B3 BeTe (+6.75% shear strain between [110] and [001]) was studied in HSE, where its computed lowest direct bandgap equals 3.647 eV, its energy relative to the unstrained structure equals 16.98 meV per atom and its τ equals 3.607 GPa. In the lab, unstrained BeTe (F-43m) shows a smallest direct gap of 4.1 eV (298 K).